Formula	Space group	Case	Theory	Result
SrCaSi4	I-4m2	-	r2SCAN	bulk resistivity × MFP, c direction 34.48 10⁻¹⁶ Ω m²
LaHgS2	Pmma	-	r2SCAN	cell volume per atom 25.4 Å³/atom
Ga₄AlN₂As₃	R3m, No. 160	biaxially strained by +1% in the (0001) plane	PBEsol	near-Fermi-level density of states (DOS, window half-width ≈ 0.2 eV) 0.114 states/eV per atom; E(ε) − E(0) 1.864 meV atom⁻¹; half-trace of the in-plane stress tensor (compression negative) 1.640 GPa
Mg2Cd3S5	Imm2	+2% biaxial strain in the (100) plane, other dimensions held	HSE06	calculated band gap 2.59 eV